Computed values

## ZrTa₂Al₄ [No. 139]
r2SCAN+SOC results
enthalpy of formation: -0.43 eV per atom

## Ga₂InNSb₂ [No. 44]
PBEsol results
enthalpy of formation: -0.04 eV per atom

## Co₄GaAlSn₂ [No. 47]
HSE06 results
remark: doubtful
enthalpy of formation: -0.06 eV per atom

## RbMg₄Sb₃ [No. 166]
r2SCAN+D4 results
enthalpy of formation: -0.59 eV per atom

## Zr₂Ni₄ZnAl [No. 164]
PBEsol results
enthalpy of formation: -0.54 eV per atom

## ZnZrRuRh [F-43m]
rSCAN results
enthalpy of formation: -0.60 eV per atom

## SrAu₂GaSn [No. 44]
HSE06 results
enthalpy of formation: -0.54 eV per atom

## Ba₂Pb₂P₂O [No. 139]
HSE06 results
enthalpy of formation: -0.84 eV per atom

## ScTi₃Ag₄ [No. 107]
SOGGA11 results
enthalpy of formation: -0.06 eV per atom

## tin selenide [No. 156]
r2SCAN+rVV10 results
enthalpy of formation: -0.38 eV per atom
expt.: SnSe (Pnma): formation enthalpy -21.7 kcal/mol (298 K, hot-zone calorimetry)

## Sn2GeSi [Pmm2]
r2SCAN-L results
enthalpy of formation: 0.12 eV per atom

## Ca₂AgAl₇ [No. 115]
rev-vdW-DF2 results
enthalpy of formation: -0.27 eV per atom

## Mg₄SnSiO₈ [No. 216]
optB86b-vdW results
enthalpy of formation: -2.72 eV per atom

## CaPb₄S₅ [No. 87]
r2SCAN results
enthalpy of formation: -1.04 eV per atom

## PbMg₄Te₃Se₂ [No. 12]
r2SCAN results
enthalpy of formation: -1.01 eV per atom

## NbRuCu₄ [No. 216]
LDA results
enthalpy of formation: -0.02 eV per atom